Simulation summary

At the r2SCAN level, BNb5Si3 (space group P6_3/mcm, no. 193) shows a volume per atom of 14.8 Å^3/atom.